- Ta₂MoW₃ [Cmmm, No. 65]: PBEsol incompressibility 276 GPa
- Be₂SnPbPAs₃ [P1, No. 1]: MACE-MPA-0 (machine-learned potential) volume per atom 22.4 Å³/atom
- rhombohedral Bi2Te3 [R-3m], -1.2% uniaxial strain along [1-100]: r2SCAN+D3(BJ) calculated min. direct gap 0.726 eV [experiment: unstrained Bi2Te3 (R-3m): smallest direct gap = 0.18 eV]
- Ca₂NiRh [Immm, No. 71]: HSE06 near-Fermi-level density of states (DOS, window half-width ≈ 0.4 eV) 0.321 states/eV per atom, frequency of the highest optical mode at Γ in the computed cell 241.1 1/cm
- RbLiSnCl₆ [P312, No. 149], +1.6% biaxial strain in (0001), no Poisson relaxation: HSE06 average nearest-neighbour interatomic distance 2.574 Å, shortest Sn–neighbor distance in the first coordination shell 2.452 Å, distance from Sn to its farthest first-shell neighbor 2.452 Å
- YRhIn₂ [Cmcm, No. 63], +1.6% biaxial strain in (100), no Poisson relaxation: r2SCAN lowest q = 0 optical phonon frequency ν_opt (minus sign if imaginary) 77.08 1/cm
- Ba3NiO4 [R-3c], +2.4% uniaxial strain along [11-20], other dimensions held: HSE06 (remark: without LO-TO splitting) top zone-centre optical mode 682 1/cm
- TiTaNbAl [F4̄3m, No. 216], cell parameters taken from TiTaMoAl: HSE03 calculated VBM–CBM gap 0.00 eV